Calculated properties

According to GGA-PBE, BaLa2MgO5 (I4/mcm) (compare: mixture) has a volume per atom (PBE) of 15.72 Å³/atom and a ΔEf (PBE) of -3.012 eV per atom.
According to GGA-PBE, YZr3N5 (Cm) (compare: mixture) has a volume per atom (PBE) of 14.01 Å³/atom and a ΔEf (PBE) of -1.575 eV per atom.
According to GGA-PBE, Si2(CN2)N2 (Aea2) (compare: mixture) has a volume per atom (PBE) of 13.55 Å³/atom and a ΔEf (PBE) of -0.630 eV per atom.
At the GGA-PBE level, full-Heusler YPd2Bi (compare: mixture) shows a volume per atom (PBE) of 20.96 Å³/atom and a ΔEf (PBE) of -0.743 eV per atom.
At the GGA-PBE level, CrOCl (Pmmn) (compare: mixture) shows a volume per atom (PBE) of 18.30 Å³/atom, a ΔEf (PBE) of -1.600 eV per atom and a largest atom-resolved magnetic moment from GGA-PBE of 2.42 μB. As measured, CrOCl (Pmmn) has a formation enthalpy of -139 kcal/mol, or -2.01 eV/atom.